DFT results

crystal	system	method	remark	E_seg vs. substitutional solute in bulk CuAl2 (E_seg < 0: segregation favored) [eV]
Si substituting for Al at the non-ground-state (metastable) Σ5 (310)[001] symmetric tilt boundary in θ-CuAl2	substituting for Al 2.5 Å from the boundary plane, one solute atom per 0.91 nm²	DFT-r2SCAN	not checked against measurements	-0.32